Calculated properties

Compound, Space group, System, Method, Result
InAlSb2, P3m1, -, PBEsol, density 5.069 g/cm³; mean nearest-neighbour (NN) spacing 2.702 Å; lattice parameter along the a axis 4.455 Å; lattice constant c 7.343 Å; average distance from the Al site to its 4 nearest neighbors 2.693 Å
ordered PbGeS0.5Se3.5, Cm, -, rev-vdW-DF2, density 6.397 g/cm³; mean nearest-neighbour (NN) spacing 2.617 Å; lattice parameter along the a axis 18.02 Å; cell length b 3.766 Å; lattice constant c 9.027 Å; angle β between the conventional lattice vectors a and c 104.1 deg
GeBi2SeTe3, Imm2, -, PBEsol, density 7.106 g/cm³; mean nearest-neighbour (NN) spacing 2.828 Å; lattice parameter along the a axis 6.000 Å; cell length b 6.118 Å; lattice constant c 12.13 Å; average distance from the Bi site to its 6 nearest neighbors 3.073 Å
ordered Sr0.5Ca0.5TiO3, Imm2, -, r2SCAN, density 4.558 g/cm³; mean nearest-neighbour (NN) spacing 2.038 Å; lattice parameter along the a axis 5.482 Å; cell length b 7.711 Å; lattice constant c 5.505 Å; average distance from the Ti site to its 6 nearest neighbors 1.960 Å
RbCd4P3, R-3m, -, PBEsol, density 5.325 g/cm³; mean nearest-neighbour (NN) spacing 2.690 Å; lattice parameter along the a axis 4.337 Å; lattice constant c 36.06 Å; average distance from the Rb site to its 12 nearest neighbors 3.626 Å
CdMgAuSn, F-43m, -, PBEsol, density 9.122 g/cm³; mean nearest-neighbour (NN) spacing 2.990 Å; lattice parameter along the a axis 6.906 Å; average distance from the Cd site to its 8 nearest neighbors 2.990 Å
CsCl-type CuPd, -, "biaxial ε_∥ = -1%, (001) plane", PBEsol, density 10.88 g/cm³; mean nearest-neighbour (NN) spacing 2.564 Å; smallest first-neighbour distance of palladium 2.564 Å; largest Pd–ligand distance in the first coordination shell 2.564 Å; ε_zz (z normal to the (001) plane) 1.732 %
ordered Mg0.5Cd0.25Zn0.25Se, C2/m, -, PBEsol, density 5.524 g/cm³; mean nearest-neighbour (NN) spacing 2.696 Å; lattice parameter along the a axis 12.78 Å; cell length b 3.865 Å; lattice constant c 6.709 Å; angle β between the conventional lattice vectors a and c 100.3 deg